Formula, Symmetry, System, Method, Atomic volume [Å³/atom]
C₅H₄N₂O₃Se₂, "P1̄, No. 2", P = 1.5 GPa, rVV10, 11.0